First-principles data

NbCd2LuO6 in #146 by r2SCANh -> cell volume per atom 13.1 A^3/atom
mercuric fluoride in #186 by GGA-PBE -> density ρ 8.29 g/cm3, ΔE vs. competing phases 47 meV per atom, atomisation energy per atom 2.19 eV/atom; vs experiment: HgF2 (Fm-3m): cohesive energy 2.25 eV per atom (heats of formation)